First-principles data

At the PBE+D3(BJ) level, monoclinic Cl6 Lu1 Y1 in #5 (-1% uniaxial strain along [100]) shows a longest distance from Cl to its first shell of neighbours of 2.642 Å and a mean transverse strain of 0.322 %. According to GGA-PBE, monoclinic As1 Cl1 Cu1 Ga1 in #9 (+0.75% uniaxial strain along [010]) has a longest distance from Cl to its first shell of neighbours of 2.616 Å and a mean transverse strain of -0.252 %. According to PBE+D3(BJ), monoclinic Cl4 Hf1 in #13 (-1.5% biaxial strain in the (001) plane) has a longest distance from Cl to its first shell of neighbours of 2.642 Å and a strain normal to the (001) plane of 0.933 %. According to rev-vdW-DF2, orthorhombic Al1 Cl2 Cr1 O2 in #25 has a longest distance from Cl to its first shell of neighbours of 2.314 Å. At the GGA-PBE level, orthorhombic Cl1 F1 Rb2 in #28 (-1% uniaxial strain along [100]) shows a longest distance from Cl to its first shell of neighbours of 3.321 Å and a mean transverse strain of 0.203 %. At the PBE+D3(BJ) level, monoclinic Cl4 Mg1 Zn1 in #12 (-0.8% biaxial strain in the (100) plane) shows a longest distance from Cl to its first shell of neighbours of 2.494 Å and a strain normal to the (100) plane of 0.511 %. At the r²SCAN+D3(BJ) level, orthorhombic Be1 Br1 Cl1 in #46 (-2% uniaxial strain along [001]) shows a longest distance from Cl to its first shell of neighbours of 2.025 Å and a mean transverse strain of 0.652 %. According to GGA-PBEsol, Na3Li3Cl4I2 in P2/m (-1.5% biaxial strain in the (100) plane) has a longest distance from Cl to its first shell of neighbours of 2.857 Å and a strain normal to the (100) plane of 1.072 %. According to GGA-PBEsol, orthorhombic Al1 Cl8 Mg2 Tl1 in #65 (at 2 GPa) has a longest distance from Cl to its first shell of neighbours of 2.484 Å and a change in volume of -10.60 %. According to GGA-PBEsol, cotunnite (PbCl<sub>2</sub>) (-0.8% uniaxial strain along [100]) has a longest distance from Cl to its first shell of neighbours of 3.058 Å and a mean transverse strain of 0.235 %. At the PBE+D3(BJ) level, monoclinic Al1 Cl3 in #12 (+2.4% biaxial strain in the (001) plane) shows a longest distance from Cl to its first shell of neighbours of 2.350 Å and a strain normal to the (001) plane of -0.599 %. At the DFT-LDA level, monoclinic Cl1 N1 Os2 P2 in #7 (-0.75% uniaxial strain along [010]) shows a longest distance from Cl to its first shell of neighbours of 2.353 Å and a mean transverse strain of 0.155 %. At the rev-vdW-DF2 level, monoclinic Cl2 In1 P2 V1 in #6 (+0.5% biaxial strain in the (100) plane) shows a longest distance from Cl to its first shell of neighbours of 2.529 Å and a strain normal to the (100) plane of -0.724 %. According to rev-vdW-DF2, NiZnN2Cl2 in Amm2 (at 6 GPa) has a longest distance from Cl to its first shell of neighbours of 2.288 Å and a change in volume of -10.23 %. At the GGA-PBEsol level, orthorhombic Br3 Cl3 Cs2 Ge1 Sn1 in #47 (-1.5% biaxial strain in the (001) plane) shows a longest distance from Cl to its first shell of neighbours of 2.773 Å and a strain normal to the (001) plane of 0.541 %. According to PBE+D3(BJ), monoclinic Cl6 Ir1 Ni1 in #5 (-1.5% uniaxial strain along [100]) has a longest distance from Cl to its first shell of neighbours of 2.349 Å and a mean transverse strain of 0.368 %.